Formula & Space group & Case & Theory & Remark & Result \\
\hline
BaTiO3 & Amm2 & +2% biaxial strain in the (100) plane, other dimensions held & rigid-ion Morse (force field) & doubtful & elastic strain energy 10.67 meV atom⁻¹; average in-plane normal stress (+ tensile, − compressive) 6.321 GPa \\
NbW3S8 & - & sheet, -2.4% uniaxial strain along a shortest lattice vector & PET-MAD-S 1.6 (machine-learned potential) & - & elastic strain energy 6.182 meV atom⁻¹; σ_2D (uniaxial, tensile positive) -2.927 N/m \\